clean Ta(110), C atom (in CH3Al; bonded to 3 H and Al) of the adsorbed product of the step AlMe2* → AlMe* + Me* (earlier: AlMe3 monomer dissociates at its bond to Me), adsorbed at an areal density of 0.81/nm² by r2SCAN ΔSCF on r2SCAN+rVV10 geometries (remark: not checked against measurements; the product may have lower forms) → initial-state part of the C 1s shift (relative to C bonded to 3 H and Al in gaseous AlMe3, after adding the adsorbate-free surface's work function) 0.96 eV
clean Mo(110), C atom (bonded to 2 H, C and P) of intact adsorbed BuPO3H2, adsorbed at an areal density of 0.65/nm² by r2SCAN ΔSCF on r2SCAN+rVV10 geometries (remark: not checked against measurements) → initial-state part of the C 1s shift (relative to C bonded to 2 H, C and P in gaseous BuPO3H2, after adding the adsorbate-free surface's work function) 1.47 eV
clean Ru(0001), C atom (bonded to 2 H, N and C; C-N 1.45 Å, C-C 1.53 Å) of intact adsorbed Zr(NEtMe)4, adsorbed at an areal density of 0.63/nm² by r2SCAN ΔSCF on r2SCAN+rVV10 geometries (remark: not checked against measurements) → initial-state part of the C 1s shift (relative to C bonded to 2 H, N and C in gaseous Zr(NEtMe)4, after adding the adsorbate-free surface's work function) 1.73 eV
bare TiN (100) substrate, C atom (in C4H10Ga; bonded to 3 H and C; one of 2 alike) of the adsorbed product of the step GaEt3 → GaEt2* + Et*, adsorbed at an areal density of 0.86/nm² by r2SCAN ΔSCF on r2SCAN+rVV10 geometries (remark: not checked against measurements; the product may have lower forms) → initial-state part of the C 1s shift (relative to C bonded to 3 H and C in gaseous GaEt3, after adding the adsorbate-free surface's work function) -0.49 eV
aminated monoclinic HfO2(001), with 3.8 bridging NH2 and 3.8 bridging OH per nm², C atom (in CHO2; bonded to H and 2 O) of reacted HCOOH (split into CHO2 (on Hf) and H (on N)), coverage 0.95 per nm² by r2SCAN ΔSCF on r2SCAN+rVV10 geometries (remark: not checked against measurements; the surface is metastable, as it has a lower form; other products may be lower) → initial-state part of the C 1s shift (relative to C bonded to H and 2 O in gaseous HCOOH) 0.21 eV
bare AlN (10$\bar{1}$0) substrate, C atom (in C12H10Co2O6; bonded to O and Co, and to N of the surface; one of 2 alike) of reacted dicobalt hexacarbonyl tert-butylacetylene (rearranged), adsorbed at an areal density of 0.59/nm² by r2SCAN ΔSCF on r2SCAN+rVV10 geometries (remark: not checked against measurements; other products may be lower) → initial-state part of the C 1s shift (relative to C bonded to O and Co in gaseous CCTBA, a mean over 6 such atoms) 0.58 eV
α-Al$_2$O$_3$ (0001) (hydroxylated, bridging OH: 15.3 nm⁻²), C atom (bonded to 2 H, O and C; one of 4 alike) of intact adsorbed Hf(OEt)4, adsorbed at an areal density of 0.73/nm² by r2SCAN ΔSCF on r2SCAN+rVV10 geometries (remark: not checked against measurements) → initial-state part of the C 1s shift (relative to C bonded to 2 H, O and C in gaseous Hf(OEt)4) -0.05 eV
clean W(110), C atom (bonded to 3 H and N; one of 8 alike) of intact adsorbed Hf(NMe2)4, adsorbed at an areal density of 0.88/nm² by r2SCAN ΔSCF on r2SCAN+rVV10 geometries (remark: not checked against measurements; at best metastable, as a reacted form is lower) → initial-state part of the C 1s shift (relative to C bonded to 3 H and N in gaseous Hf(NMe2)4, a mean over 8 such atoms, after adding the adsorbate-free surface's work function) 1.94 eV